Formula & Space group & System & Method & Remark & Result \\
\hline
niobium arsenide (NbAs) & I4_1md & unsupported (112) film with a thickness of 1.13 nm, made, 10 atomic layers thick, different top and bottom surfaces, ordered adsorption of O (3.2 atoms/nm²) on the Nb-terminated top only, conduction along [11-1] at 300 K & PBEsol + non-self-consistent spin-orbit coupling on rescaled r²SCAN geometries & not checked against measurements; functionals differ widely on its moments & ballistic conductance per width 2.59 G₀/nm; ballistic conductance per cross-sectional area 0.178 ×10¹⁵ S/m²; ratio to the bulk's ballistic conductance per area 6.23; ratio to the bulk's conductivity (at the same constant relaxation time) 3.80 \\
TaAs & I41md & free-standing 0.59 nm thick (001) film, 4 atomic layers, unlike faces with the top one Ta-terminated, with 8.4 F atoms/nm² adsorbed in an ordered layer on the top face, 300 K, current along the more conductive in-plane <100> axis & r2SCAN meta-GGA & not checked against measurements & ballistic conductance per width (Fermi level shifted by -0.2 eV) 3.83 G₀/nm; ballistic conductance per width (Fermi level shifted by -0.1 eV) 4.26 G₀/nm; ballistic conductance per width (Fermi level shifted by +0.1 eV) 5.16 G₀/nm; ballistic conductance per width (Fermi level shifted by +0.2 eV) 4.87 G₀/nm \\
TaSi2 & P6222 & free-standing 1.31 nm thick (0001) film, 6 atomic layers, 300 K, current along [11-20] & PBEsol on rescaled r²SCAN geometries & not checked against measurements & ballistic conductance per width (Fermi level shifted by -0.2 eV) 10.5 G₀/nm; ballistic conductance per width (Fermi level shifted by -0.1 eV) 9.70 G₀/nm; ballistic conductance per width (Fermi level shifted by +0.1 eV) 9.82 G₀/nm; ballistic conductance per width (Fermi level shifted by +0.2 eV) 9.31 G₀/nm \\
intermetallic OsAl & Pm-3m & unsupported (111) film with a thickness of 3.03 nm, made, 35 atomic layers thick, Al-terminated top and bottom, current in the [10-1] direction at 300 K & r2SCAN meta-GGA & not checked against measurements & ballistic conductance per width 35.0 G₀/nm; ballistic conductance per cross-sectional area 0.895 ×10¹⁵ S/m²; ratio to the bulk's ballistic conductance per area 0.659; ratio to the bulk's conductivity (at the same constant relaxation time) 0.421 \\
tantalum carbide (TaC) & Fm-3m & unsupported (100) film with a thickness of 1.79 nm, made, 8-layer slab at 300 K, current in the [001] direction & RPBE on rescaled r²SCAN geometries & not checked against measurements & ballistic conductance per width 21.7 G₀/nm; ballistic conductance per cross-sectional area 0.935 ×10¹⁵ S/m²; ratio to the bulk's ballistic conductance per area 1.01; ratio to the bulk's conductivity (at the same constant relaxation time) 0.836 \\
intermetallic AuAl2 & Fm-3m & unsupported (100) film with a thickness of 1.1 nm, made, 7 atomic layers thick, Al-terminated top and bottom, current in the [001] direction at 300 K & r2SCAN meta-GGA & not checked against measurements & ballistic conductance per width 10.8 G₀/nm; ballistic conductance per cross-sectional area 0.761 ×10¹⁵ S/m²; ratio to the bulk's ballistic conductance per area 1.04; ratio to the bulk's conductivity (at the same constant relaxation time) 0.854 \\
intermetallic PtAl2 & Fm-3m & unsupported (110) film with a thickness of 1.88 nm, made, 9-layer slab at 300 K, current in the [001] direction & PBEsol + non-self-consistent spin-orbit coupling on rescaled r²SCAN geometries & not checked against measurements & ballistic conductance per width (Fermi level shifted by -0.2 eV) 13.7 G₀/nm; ballistic conductance per width (Fermi level shifted by -0.1 eV) 14.7 G₀/nm; ballistic conductance per width (Fermi level shifted by +0.1 eV) 14.7 G₀/nm; ballistic conductance per width (Fermi level shifted by +0.2 eV) 13.4 G₀/nm \\
TaP & I41md & free-standing 0.57 nm thick (001) film, 4 atomic layers, unlike faces with the top one Ta-terminated, with 9 N atoms/nm² adsorbed in an ordered layer on the top face, 300 K, current along the more conductive in-plane <100> axis & PBEsol on rescaled r²SCAN geometries & not checked against measurements & ballistic conductance per width 6.43 G₀/nm; ballistic conductance per cross-sectional area 0.879 ×10¹⁵ S/m²; ratio to the bulk's ballistic conductance per area 17.3; ratio to the bulk's conductivity (at the same constant relaxation time) 12.4 \\
ruthenium silicide (Ru2Si) & Pnma & unsupported (010) film with a thickness of 0.2 nm, made, 1 monolayer, 300 K, transport along [100] & RPBE on rescaled r²SCAN geometries & not checked against measurements & ballistic conductance per width (Fermi level shifted by -0.2 eV) 4.26 G₀/nm; ballistic conductance per width (Fermi level shifted by -0.1 eV) 4.26 G₀/nm; ballistic conductance per width (Fermi level shifted by +0.1 eV) 2.64 G₀/nm; ballistic conductance per width (Fermi level shifted by +0.2 eV) 2.88 G₀/nm \\
intermetallic Pt2Al3 & P-3m1 & unsupported (01-12) film with a thickness of 1.06 nm, made, 15-layer slab at 300 K, current in the [01-1-1] direction & RPBE on rescaled r²SCAN geometries & not checked against measurements & ballistic conductance per width (Fermi level shifted by -0.2 eV) 5.22 G₀/nm; ballistic conductance per width (Fermi level shifted by -0.1 eV) 3.60 G₀/nm; ballistic conductance per width (Fermi level shifted by +0.1 eV) 3.75 G₀/nm; ballistic conductance per width (Fermi level shifted by +0.2 eV) 3.62 G₀/nm \\
Al3Hf & I4/mmm & free-standing 1.17 nm thick (112) film, D022 structure, 5 atomic layers, 300 K, current along [11-1] & PBEsol on rescaled r²SCAN geometries & not checked against measurements & ballistic conductance per width 6.49 G₀/nm; ballistic conductance per cross-sectional area 0.429 ×10¹⁵ S/m²; ratio to the bulk's ballistic conductance per area 0.885; ratio to the bulk's conductivity (at the same constant relaxation time) 0.554 \\
tantalum nitride (TaN) & Fm-3m & unsupported (100) film with a thickness of 0.88 nm, made, 4-layer slab at 300 K, current in the [011] direction & r2SCAN meta-GGA & not checked against measurements & ballistic conductance per width (Fermi level shifted by -0.2 eV) 16.5 G₀/nm; ballistic conductance per width (Fermi level shifted by -0.1 eV) 16.7 G₀/nm; ballistic conductance per width (Fermi level shifted by +0.1 eV) 17.0 G₀/nm; ballistic conductance per width (Fermi level shifted by +0.2 eV) 17.0 G₀/nm \\
Nb & Im-3m & unsupported (110) film with a thickness of 0.7 nm, made, 3 layers of atoms, upper face decorated with ordered fluorine adatoms (6.4 nm⁻²), J ∥ [001], T = 300 K & RPBE on rescaled r²SCAN geometries & not checked against measurements & ballistic conductance per width (Fermi level shifted by -0.2 eV) 12.6 G₀/nm; ballistic conductance per width (Fermi level shifted by -0.1 eV) 12.3 G₀/nm; ballistic conductance per width (Fermi level shifted by +0.1 eV) 11.5 G₀/nm; ballistic conductance per width (Fermi level shifted by +0.2 eV) 11.3 G₀/nm \\
intermetallic ScAl & Pm-3m & unsupported (100) film with a thickness of 2.87 nm, made, 17 atomic layers thick, Al-terminated top and bottom, current in the [010] direction at 300 K & r2SCAN meta-GGA & not checked against measurements & ballistic conductance per width (Fermi level shifted by -0.2 eV) 14.7 G₀/nm; ballistic conductance per width (Fermi level shifted by -0.1 eV) 14.2 G₀/nm; ballistic conductance per width (Fermi level shifted by +0.1 eV) 13.1 G₀/nm; ballistic conductance per width (Fermi level shifted by +0.2 eV) 13.3 G₀/nm \\
Ir & Fm-3m & unsupported (111) film with a thickness of 5.12 nm, made, 23-layer slab at 300 K, current in the [1-21] direction & PBEsol on rescaled r²SCAN geometries & not checked against measurements & ballistic conductance per width 111 G₀/nm; ballistic conductance per cross-sectional area 1.69 ×10¹⁵ S/m²; ratio to the bulk's ballistic conductance per area 0.835; ratio to the bulk's conductivity (at the same constant relaxation time) 0.744 \\
intermetallic Al3Ir & P6_3/mmc & unsupported (0001) film with a thickness of 0.77 nm, made, conduction along [11-20] at 300 K, slab of 6 atomic layers cleaved to leave Al 1.32 Å above the underlying Al/Ir plane on each face & PBEsol on rescaled r²SCAN geometries & not checked against measurements & ballistic conductance per width 5.48 G₀/nm; ballistic conductance per cross-sectional area 0.549 ×10¹⁵ S/m²; ratio to the bulk's ballistic conductance per area 2.05; ratio to the bulk's conductivity (at the same constant relaxation time) 2.16; share of the ballistic conductance in the better-conducting spin channel 50 % \\